Simulation summary

r2SCAN meta-GGA predicts that C11b niobium disilicide has an electronic density of states near the Fermi level (within about 0.2 eV) of 0.287 states/eV per atom and an avg. Fermi velocity vF of 7.342 10⁵ m/s.
vdW-DF-cx predicts that MnP-type iron monoarsenide (Pnma) (remark: doubtful) has an electronic density of states near the Fermi level (within about 0.2 eV) of 0.344 states/eV per atom.
DFT (PBE) predicts that CoCdC2S6 (R-3) has a theoretical density of 3.709 g/cm^3, an average nearest-neighbor distance ⟨dNN⟩ of 1.877 Å, a lattice parameter a of 5.698 Å, a c-axis length of 18.52 Å and an average Co-site bond length (6 nearest neighbors) of 2.324 Å.
GFN1-xTB (tight binding) predicts that GaAl2As3 (P3m1) has a K0 of 63 GPa.